Crystal & Space group & Case & Theory & Remark & Result \\
\hline
ZrO2:Tb (18.8 cat%) in the monoclinic P21/c phase with compensating V_O on 4.69% of sites & - & stress-free, Zr26Tb6O61 SQS supercell, one configuration & r²SCAN+rVV10 & - & effective coordination number of Tb 6.6; mean bond length of Tb 2.302 Å; effective coordination number of Zr 6.4; mean bond length of Zr 2.132 Å; effective coordination number of O 3.3; mean bond length of O 2.154 Å \\
cubic Sc2O3 & Ia-3 & vacancy of Sc, on the Sc site with 6 O neighbours at a mean 2.12 Å, net spin 1 μB at charge +2 and 0 μB at charge +1 & HISS & the same atoms are lower as another defect; the spin is unsure; may be a broken-symmetry spin state & mass-weighted displacement ΔQ between the charge states (+2/+1) 2.12 amu^½ Å; largest displacement of an atom between the charge states (+2/+1) 0.18 Å \\
a-In-Zn-O (cation ratio In:Zn = 1:5) & - & Zn atom (with a share of the trapped electrons; neighbours O at 1.94, 1.98 and 1.99 Å; nearest metal In at 2.72 Å; 2.77 Å from the defect) at interstitial H (charge -1; as a hydroxyl; nearest metals Zn at 2.4 Å, Zn at 2.4 Å, Zn at 2.6 Å, Zn at 2.8 Å and In at 2.9 Å) & DFT (r2SCAN) & not checked against measurements; a learned potential made the glass; it may ionize in a larger cell; metals trap two of the electrons, and in HSE06 such forms are almost never as stable as charge +1; without the cell's charged background, about 0.2 eV higher per unit of positive charge; with the core hole its sign may differ & initial-state Zn 1s binding-energy shift (relative to its element's mean in the defect-free film) 0.56 eV; initial-state Zn 1s binding-energy shift (relative to the same atom without the defect) 0.99 eV \\
bare Co(0001) & - & Cl atom (in Cl3Ti; bonded to Ti, and to Co of the surface; one of 3 alike) of the adsorbed product of the step TiCl4 → TiCl3* + Cl*, coverage 1.19 per nm² & r²SCAN+rVV10 & the product may have lower forms & bond length Cl-Ti 2.29 Å; bond length Cl-Co (to the surface) 2.49 Å; height above the adsorbate-free surface's top heavy atom 2.6 Å \\